DFT results

hybrid DFT (HSE06) run on AlCuF6 (R-3) finished: largest spin moment on one atom = 1.275 μB
r2SCAN+rVV10 run on Cr2S2ClI (Pmm2) finished: largest spin moment on one atom = 3.078 μB
AM05 run on calcium manganese chromium fluoride (Ca2MnCrF10) (P-1, No. 2), under 6 GPa pressure finished: largest spin moment on one atom = 3.543 μB
r2SCAN0 run on Sc2V2AsP3O16 (Cm), spins ferromagnetic finished: largest spin moment on one atom = 1.880 μB